compound & system & method & remark & shortest distance from the molecule's Ru to the surface's Co [Å] & shortest distance from the molecule's N to the surface's Co [Å] & shortest distance from the molecule's C to the surface's Co [Å] & elongation of the molecule's most stretched Ru-C bond on adsorption [%] & net Bader charge of the adsorbed molecule [e] \\
\hline
clean Co(0001) surface & (ethylcyclopentadienyl)(pyrrolyl)ruthenium adsorbed, 0.84 nm² supercell & r²SCAN+rVV10 & crowded by its periodic images; the adsorbed molecule has a nearly broken bond & 2.41 & 1.99 & 2.14 & 97 & -0.58 \\